Computed values

- a-In-Zn-O (cation ratio In:Zn = 1:5), O atom (bonded to 2 In and 2 Zn; 2.47 Å from the defect) at an O vacancy holding two H (charge 0; as two H on metals; the missing O was bonded to 2 In and 2 Zn; nearest metals Zn at 1.9 Å, In at 2.2 Å, In at 2.5 Å, Zn at 2.7 Å and Zn at 3.6 Å): HSE06 on r²SCAN geometries (remark: such values missed their lab check; a learned potential made the glass) C_Q (e²qQ/h) of ¹⁷O 2.62 MHz